TaInS2 in #187, uniaxial strain ε = +1.2% along [0001] / r²SCAN / resistivity from phonons at 300 K (in the basal plane) 37.71 μΩ cm / resistivity from phonons at 300 K (along c) 58.09 μΩ cm / electron-phonon coupling constant λ 0.581 / electrons' mean free path at 300 K 5.825 nm
Pd3B in #182 / r²SCAN / resistivity from phonons at 300 K (in the basal plane) 12.21 μΩ cm / resistivity from phonons at 300 K (along c) 9.400 μΩ cm / electron-phonon coupling constant λ 0.280 / electrons' mean free path at 300 K 11.32 nm [experiment: Pd3B (Pnma): resistivity = 10 μΩ cm (293 K)]
Ti2PtRhCu2Al2 in #115 / r²SCAN / resistivity from phonons at 300 K (in the basal plane) 68.70 μΩ cm / resistivity from phonons at 300 K (along c) 69.09 μΩ cm / electron-phonon coupling constant λ 0.556 / electrons' mean free path at 300 K 2.375 nm
Au3Ni in #194 / GGA-PBEsol / resistivity from phonons at 300 K (in the basal plane) 4.395 μΩ cm / resistivity from phonons at 300 K (along c) 5.039 μΩ cm / electron-phonon coupling constant λ 0.129 / electrons' mean free path at 300 K 21.70 nm
La2NiSi in R3m, on the lattice of La2NiGa / GGA-PBEsol / resistivity from phonons at 300 K (in the basal plane) 91.67 μΩ cm / resistivity from phonons at 300 K (along c) 84.30 μΩ cm / electron-phonon coupling constant λ 0.418 / electrons' mean free path at 300 K 3.846 nm
TiTa2Nb3N6 in P3m1 / r²SCAN / resistivity from phonons at 300 K (in the basal plane) 38.63 μΩ cm / resistivity from phonons at 300 K (along c) 200.6 μΩ cm / electron-phonon coupling constant λ 0.396 / electrons' mean free path at 300 K 11.51 nm
W3VC2Si2 in P3m1, on the lattice of W3TiC2Si2 / GGA-PBEsol / resistivity from phonons at 300 K (in the basal plane) 69.81 μΩ cm / resistivity from phonons at 300 K (along c) 89.88 μΩ cm / electron-phonon coupling constant λ 1.707 / electrons' mean free path at 300 K 1.596 nm
TiV2Ga4 in #139 / GGA-PBEsol (remark: doubtful) / resistivity from phonons at 300 K (in the basal plane) 37.98 μΩ cm / resistivity from phonons at 300 K (along c) 34.73 μΩ cm / electron-phonon coupling constant λ 0.109 / electrons' mean free path at 300 K 11.76 nm
face-centered cubic iridium, biaxial ε∥ = +1.6%, (111) plane / r²SCAN / resistivity from phonons at 300 K (in the basal plane) 5.475 μΩ cm / resistivity from phonons at 300 K (along c) 5.526 μΩ cm / electron-phonon coupling constant λ 0.475 / electrons' mean free path at 300 K 7.421 nm [experiment: unstrained Ir (Fm-3m): resistivity = 5.26 μΩ cm (298 K), electron–phonon coupling constant = 0.34 (by McMillan's formula, from Tc and Debye temperature with mu* = 0.13); unstrained Ir (fcc, Fm-3m): resistivity = 5.3 μΩ cm (273 K)]
TiMo2SiC2 in #194 / r²SCAN (remark: doubtful) / resistivity from phonons at 300 K (in the basal plane) 95.61 μΩ cm / resistivity from phonons at 300 K (along c) 149.1 μΩ cm / electron-phonon coupling constant λ 1.834 / electrons' mean free path at 300 K 1.214 nm
LaScTe in #129 / r²SCAN / resistivity from phonons at 300 K (in the basal plane) 32.71 μΩ cm / resistivity from phonons at 300 K (along c) 57.72 μΩ cm / electron-phonon coupling constant λ 0.242 / electrons' mean free path at 300 K 6.173 nm
TaSi2C3 in #186 / r²SCAN / resistivity from phonons at 300 K (in the basal plane) 142.4 μΩ cm / resistivity from phonons at 300 K (along c) 102.8 μΩ cm / electron-phonon coupling constant λ 0.852 / electrons' mean free path at 300 K 1.794 nm
SrMgAl4 in #191, at the lattice parameters of SrMgGa4 / GGA-PBEsol / resistivity from phonons at 300 K (in the basal plane) 12.14 μΩ cm / resistivity from phonons at 300 K (along c) 28.03 μΩ cm / electron-phonon coupling constant λ 0.547 / electrons' mean free path at 300 K 7.928 nm
VTa2W3 in #123, at the lattice parameters of TiTa2W3 / r²SCAN / resistivity from phonons at 300 K (in the basal plane) 9.457 μΩ cm / resistivity from phonons at 300 K (along c) 12.40 μΩ cm / electron-phonon coupling constant λ 0.539 / electrons' mean free path at 300 K 7.819 nm
Ca2Pd in #140 / r²SCAN / resistivity from phonons at 300 K (in the basal plane) 18.91 μΩ cm / resistivity from phonons at 300 K (along c) 12.02 μΩ cm / electron-phonon coupling constant λ 0.198 / electrons' mean free path at 300 K 15.70 nm
RuIrNiAl3 in #156, at the lattice parameters of RuCoNiAl3 / r²SCAN / resistivity from phonons at 300 K (in the basal plane) 7.175 μΩ cm / resistivity from phonons at 300 K (along c) 6.730 μΩ cm / electron-phonon coupling constant λ 0.206 / electrons' mean free path at 300 K 35.45 nm
ZnZr3 in #194 / GGA-PBEsol (remark: doubtful) / resistivity from phonons at 300 K (in the basal plane) 114.0 μΩ cm / resistivity from phonons at 300 K (along c) 119.8 μΩ cm / electron-phonon coupling constant λ 1.133 / electrons' mean free path at 300 K 1.083 nm
CaLaRu2Sn2 in P4mm / r²SCAN / resistivity from phonons at 300 K (in the basal plane) 59.86 μΩ cm / resistivity from phonons at 300 K (along c) 97.05 μΩ cm / electron-phonon coupling constant λ 0.320 / electrons' mean free path at 300 K 3.997 nm
Hf3ZrC2N2 in #187 / GGA-PBEsol / resistivity from phonons at 300 K (in the basal plane) 29.93 μΩ cm / resistivity from phonons at 300 K (along c) 18.33 μΩ cm / electron-phonon coupling constant λ 0.379 / electrons' mean free path at 300 K 8.014 nm
Sc2Se in #164 / r²SCAN / resistivity from phonons at 300 K (in the basal plane) 81.83 μΩ cm / resistivity from phonons at 300 K (along c) 71.57 μΩ cm / electron-phonon coupling constant λ 0.456 / electrons' mean free path at 300 K 2.315 nm
MgHfSb in #129 / r²SCAN / resistivity from phonons at 300 K (in the basal plane) 10.73 μΩ cm / resistivity from phonons at 300 K (along c) 127.8 μΩ cm / electron-phonon coupling constant λ 0.119 / electrons' mean free path at 300 K 20.65 nm
Nb3VSi2C2 in P3m1, on the lattice of Nb3VGa2C2 / GGA-PBEsol / resistivity from phonons at 300 K (in the basal plane) 19.59 μΩ cm / resistivity from phonons at 300 K (along c) 59.14 μΩ cm / electron-phonon coupling constant λ 0.598 / electrons' mean free path at 300 K 4.397 nm
RuNiAgAl2 in #107, +2.25% biaxial strain parallel to (001), zero out-of-plane strain / GGA-PBEsol / resistivity from phonons at 300 K (in the basal plane) 11.64 μΩ cm / resistivity from phonons at 300 K (along c) 15.29 μΩ cm / electron-phonon coupling constant λ 0.234 / electrons' mean free path at 300 K 10.47 nm
Ni4ZnAl3 in P4/mmm / r²SCAN / resistivity from phonons at 300 K (in the basal plane) 6.575 μΩ cm / resistivity from phonons at 300 K (along c) 7.394 μΩ cm / electron-phonon coupling constant λ 0.261 / electrons' mean free path at 300 K 15.56 nm